DFT results

clean Rh(111) surface, C atom (bonded to 3 H and C; one of 2 alike) of intact adsorbed HNEt2, areal coverage of 1.01 per square nanometer
functional: RPBE ΔSCF on r²SCAN+rVV10 geometries
remark: not checked against measurements
core-level C 1s binding-energy shift (relative to C bonded to 3 H and C in gaseous HNEt2, after adding the adsorbate-free surface's work function): -0.86 eV

a-In–Ga–Zn–O with cation ratio In:Ga:Zn = 2:3:1, O atom (bonded to 1 In and 2 Ga; 3.58 Å from the defect) at interstitial H (charge -1; as a hydroxyl; nearest metals Ga at 2.4 Å, Ga at 2.5 Å, In at 2.6 Å, Ga at 2.7 Å and In at 2.9 Å)
functional: DFT-r2SCAN
remark: such values missed their lab check; a learned potential made the glass; it may ionize in a larger cell; metals trap two of the electrons, and in HSE06 such forms are almost never as stable as charge +1
¹⁷O quadrupole coupling constant (C_Q): 4.39 MHz
EFG asymmetry parameter η: 0.59

ordered Hf0.5Zr0.5O2 (space group Pc), La–N complex (La_Zr–N_O), ordered alloy, lowest-energy configuration for each charge state
functional: DFT-r2SCAN
remark: not checked against measurements
minimum principal component of the elastic dipole tensor, charge state +2, Fermi level at the valence band maximum (positive for expansion): 18.2 eV
middle eigenvalue of the elastic dipole tensor, charge state +2, EF at the valence band maximum (positive for lattice expansion): 23.9 eV
largest principal elastic dipole component, q = +2, Fermi level referenced to and set at the VBM (positive sign for lattice dilation): 32.1 eV

zinc selenide, P-for-Zn substitution, q = +1
functional: DFT-PBEsol
remark: from a small supercell, whose images affect the defect strongly
diagonal element of the isotropic on-site force-constant matrix of P: 6.3 eV/Å²

hydrogenated amorphous silicon, with 10% H (modelled as H12Si108), reaction Si-Si + CH3OH → Si-OCH3 + H-Si of one molecule with one Si-Si bond, at one 2.43 Å bond picked for a low product, with the attacked Si bonded to 4 Si, and the leaving Si to 4 Si at angles of 62°, 91° and 119° to the bond
functional: rev-vdW-DF2 on r²SCAN+rVV10 geometries
remark: barely checked against measurements; a learned potential made the glass; other bonds change too; some cells of the glass have a lower form; probably about 0.2 eV too low, to judge by coupled cluster on molecules; a higher saddle may lie on the way
transition-state energy relative to the gas-phase molecule and pristine glass: 1.64 eV

TiAlN2 (space group I41/amd), Pd on Ti's site, an ordered alloy
functional: DFT-r2SCAN
net Bader charge of palladium: 0.58 e
μ(Pd): 0.25 Bohr magnetons
V_rel: 4.5 Å³
shortest Pd-N interatomic distance: 2.12 angstrom

rearranged form of fluorinated α-Al2O3(1-102), with terminal F and bridging F, after adsorbing 6.6 HF per nm², removal of one surface atom as H2O(g), 1.22 nm^2 surface supercell
functional: r²SCAN+rVV10
remark: not checked against measurements; a rebuilt layer, which a real surface needn't reach; an upper bound
E_removal (easiest site found, any ligands from the surface): 2.10 eV

the intermediate in the aqueous cleavage of the Ge-Si bond of Ge(SiH3)(OH)2-SiH3 (a cluster model of SiGe) by water, 2 further explicit waters, in pure water, direct path with no adduct; at this point: with the bond broken and a new group on the center
functional: B3LYP-D4/C-PCM
Ge-Si bond distance (bond to the leaving group): 4.118 angstrom